## Mg2SiO4 in P-3m1
HISS results
computed widest gap near the Fermi level: 7.917 eV
computed gap between filled and empty levels: 7.917 eV
expt.: Mg2SiO4 (forsterite, Pnma): band gap = 8.7 eV (300 K, normal-incidence specular reflectance)

## La4O (lanthanum oxide) in R-3m
DFT (r2SCAN) results
density of states within about 0.4 eV of the Fermi level: 1.069 states/eV per atom

## Ni2PtI9 in P3
PBEsol+DMFT results
largest lasting moment of a d shell in the paramagnet: 0.426 μB
largest instantaneous moment of a d shell: 1.025 μB
mass enhancement of the quasiparticles: 1.410

## Ti4IrRh intermetallic in P4/mmm
PET-OMAD-S (machine-learned potential) results
elastic constant C44: 100.2 GPa
Poisson's ratio (Hill average): 0.304
longitudinal speed of sound in a polycrystal: 5.402 km/s
transverse speed of sound in a polycrystal: 2.868 km/s
elastic Debye temperature: 388.1 K